Calculated properties

| Formula | Space group | System | Method | Result |
|---|---|---|---|---|
| Ti2SnPtS8 | P3m1, no. 156 | under biaxial strain of -2.4% in the (0001) plane | GW (G0W0@HSE06) | theoretical minimum direct band gap 1.541 eV |
| W2Mo2SSe7 | P3m1 | +0.5% biaxial strain in the (0001) plane | HSE06@PBE | theoretical minimum direct band gap 1.141 eV |
| SrSnTi2O6 | R3 | at 4 GPa | TM | theoretical minimum direct band gap 2.147 eV |
| Li2HgSnS2Se2 | Fmm2, no. 42 | - | QSGW | theoretical minimum direct band gap 2.651 eV |
| Li3POSe3 | Cm, no. 8 | - | HSE | theoretical minimum direct band gap 3.548 eV |
| In4SnSe8 | R3m, no. 160 | uniaxial [1-100] strain of +1.5% | HSE | theoretical minimum direct band gap 0.453 eV |
| KLaTi2O6 | Amm2, no. 38 | - | HSE | theoretical minimum direct band gap 3.487 eV |
| Cs2K4I5Br | Amm2 | +3.6% shear strain between [001] and [010] | HSE | theoretical minimum direct band gap 4.767 eV; m_h* (harmonic average over directions) 1.230 m_0; energy difference ΔE with respect to the unstrained lattice 0.502 meV per atom; shear stress 0.107 GPa |